{"formula": "MnFe₂Ge₃", "sg": "Cmmm", "case": "compare: mixture", "xc": "PBEsol against the same mixture relaxed again", "energy in PBEsol above the mixture of its competing phases [meV per atom]": -110}
{"formula": "TmZnSn₂", "sg": "P4/nmm", "case": "compare: mixture", "xc": "PBEsol against the same mixture relaxed again", "energy in PBEsol above the mixture of its competing phases [meV per atom]": -29}
{"formula": "hexagonal TaB₂", "case": "compare: mixture", "xc": "PBEsol against the same mixture relaxed again", "energy in PBEsol above the mixture of its competing phases [meV per atom]": 32}
{"formula": "CaHgO₂", "sg": "R3̄m", "case": "compare: mixture", "xc": "PBEsol against the same mixture relaxed again", "energy in PBEsol above the mixture of its competing phases [meV per atom]": -111}
{"formula": "cubic antiperovskite Ca₃AuN", "case": "compare: mixture", "xc": "PBEsol against the same mixture relaxed again", "energy in PBEsol above the mixture of its competing phases [meV per atom]": 32}
{"formula": "chalcopyrite MgGeAs₂", "case": "compare: mixture", "xc": "PBEsol against the same mixture relaxed again", "energy in PBEsol above the mixture of its competing phases [meV per atom]": 35}
{"formula": "MgHfPd", "sg": "P4/nmm", "case": "compare: mixture", "xc": "PBEsol against the same mixture relaxed again", "energy in PBEsol above the mixture of its competing phases [meV per atom]": -14}